Simulation summary

Within PET-OMAD-S (machine-learned potential), ruthenium monosilicide (P6₃/mmc) is found to have a volume per atom of 14 Å^3/atom.
Within PBEsol, MgZnO₂ (P3m1) (under biaxial strain of -1% in the (101̄0) plane) is found to have an electron effective mass m* of 0.24 m0.
Within PBE, molybdenum phosphide (P6̄m2) (under biaxial strain of -0.75% in the (0001) plane) is found to have an electronic DOS in a window of about ±0.2 eV centered on the Fermi energy of 0.388 states/eV per atom, a mean Fermi speed of 6.239 10⁵ m/s, a ΔE vs. the undeformed cell of 2.040 meV/atom and an average in-plane stress (tensile positive) of -2.877 GPa.
Within PBEsol, TaNbWC3 (P3m1) (-0.75% uniaxial strain along [0001]) is found to have a volume per atom of 11 Å^3/atom.
Within PBEsol, AgSn₂ (Fm3̄m) is found to have a calculated density of 7.698 g/cm3, an average nearest-neighbor distance of 2.892 angstrom, an a of 6.679 angstrom and an average nearest-neighbor distance at the 8-coordinate Ag site of 2.892 angstrom.
Within HSE06@PBE, Ga₂B₂N₃As (P6̄m2) is found to have a calculated Eg of 1.0 eV.
Within GFN1-xTB (tight binding), β-silicon carbide (uniaxial strain ∥ [001]: +1%) is found to have a calculated lowest direct bandgap of 3.822 eV. In the lab, unstrained SiC (3C, F-43m) shows a smallest direct gap of 6.0 eV (298 K).
strontium titanate (P6₃/mmc) (under biaxial strain of +3.6% in the (0001) plane) was studied in PBE, where its strain perpendicular to the (0001) plane equals -1.921 %.
Within PBE, Hf₃NbC₂N₂ (Cm) (uniaxial strain ∥ [001]: -4.5%) is found to have a volume per atom of 12 Å^3/atom.
An ultrathin sheet of Sn₃Ge₅S₄Se₄ (+1% in-plane biaxial strain) was studied in GLLB-SC, where its harmonic mean of the directional hole effective masses equals 0.242 m0.
Within PBE, In2BAlN4 (I-42m) is found to have a volume per atom of 12 Å^3/atom.
GeSi7 (P3m1) was studied in HSE06, where its calculated Eg equals 0.9 eV.